{"compound": "orthorhombic Al2In2Sr(100) surface", "space_group": "Imm2", "system": "slab thickness = 7.1 Å", "method": "GGA-PBE", "mean nearest-neighbour distance [Å]": 2.916, "distance between the top and bottom atomic planes of the slab [Å]": 5.418, "minimum interatomic distance [Å]": 2.708}
{"compound": "orthorhombic MoWTe4", "space_group": "Pmn21", "system": "two-dimensional crystal, 1L", "method": "DFT-LDA", "work function [eV]": 4.67}
{"compound": "cerium trialuminide", "system": "(111) thin film, thickness ~10 Å, Y replacing the outermost Ce atoms", "method": "GGA-PBEsol", "mean nearest-neighbour distance [Å]": 2.910, "separation of the outermost nuclei along the surface normal [Å]": 7.356, "dNN between a substituted site and the rest of the film [Å]": 3.014}
{"compound": "InGa5P6", "space_group": "Cm", "system": "(010) surface, 5.8 Å film", "method": "GGA-PBEsol", "mean nearest-neighbour distance [Å]": 2.354, "distance between the top and bottom atomic planes of the slab [Å]": 4.597, "minimum interatomic distance [Å]": 2.327}
{"compound": "SnPb3", "system": "(0001) thin film, roughly 11 angstroms thick", "method": "r2SCAN meta-GGA", "work function [eV]": 3.96}
{"compound": "sellaite (magnesium fluoride)", "system": "(110) surface, slab thickness = 9.8 Å", "method": "PBE0", "ionisation energy [eV]": 10.77}
{"compound": "orthorhombic Zr3HfO8", "space_group": "Amm2", "system": "neutral Hf-on-Zr antisite defect (HfZr) (site 2 of 2), periodic cell with 24 atoms", "method": "PBE0@PBE", "computed largest spacing between adjacent energy levels near the Fermi level [eV]": 6.934, "computed occupied-unoccupied gap [eV]": 6.934}
{"compound": "fluorite-type strontium fluoride(111) surface", "system": "slab thickness = 9.9 Å", "method": "GGA-PBEsol", "computed electronic band gap [eV]": 6.47}